First-principles data

DFT (PBE) gives GeSi2 (C2/m) a formation energy per atom of 0.0 eV per atom.
DFT (PBEsol) gives the Mn_Cr defect in Z-phase CrNbN (site fraction 1/8) (remark: doubtful: it includes the strain energy of another functional's geometry) an energy of substitution of 0.2 eV.
DFT (r2SCAN) gives the neutral V_Al defect (site 1 of 2) in defect chalcopyrite cadmium aluminum selenide (35-atom host supercell) a cell spin magnetic moment of 0.999 Bohr magnetons and a largest local spin magnetic moment μ_spin of 0.286 Bohr magnetons.
HSE06@PBE predicts that a nanosheet of orthorhombic indium(I) iodide (InI) (Cmcm) (2 ML) has a computed direct band gap of 2.235 eV.
vdW-DF-cx gives trigonal VBiC2 (P3m1) a mean density of states in a window of roughly ±0.2 eV centred on EF of 0.499 states/eV per atom.
PET-MAD-S 1.6+D3(BJ) (machine-learned potential) gives the (110) surface of AgAlTe2 (I-42d) (13.2 Å film) a γ_surf of 0.5 J/m2.
DFT (r2SCAN) predicts that the neutral Zr_C defect in zirconium carbosulfide MAX phase (P63/mmc) (32-atom host supercell) has a mean outward relaxation of the nearest neighbours around the defect of 0.157 Å and a largest displacement magnitude among host-lattice atoms of 0.387 Å.
DFT (PBEsol) gives an orthorhombic Mo2WSi6(001) slab (C222) (thickness t = 6.6 Å) a work function Φ of 4.3 eV.
WC predicts that an orthorhombic CoVSi(100) slab (Pnma) (thickness t = 11.8 Å) has a mean density of states in a window of roughly ±0.2 eV centred on EF of 0.731 states/eV per atom.
HSE06@PBE predicts that a monoclinic ordered ZnS0.5Se0.5(010) slab (Cm) (thickness t = 9.7 Å) has a computed direct band gap of 3.194 eV.
DFT (PBEsol) gives the B_C defect (site 5 of 6) in monoclinic SnSi5C6 (Cm) (x_B = 5.56%) an a-axis length of 11.83 Å, a lattice constant b of 3.155 Å, a lattice constant c of 7.558 Å, an average distance from the impurity site to the 4 nearest atoms of 2.007 Å and a relative change in volume per atom of 1.008 %.
PET-OMat-S (machine-learned potential) predicts that a monoclinic SnGe2Te3(010) slab (Cm) (thickness t = 4.3 Å) has a γ_surf of 0.2 J/m2.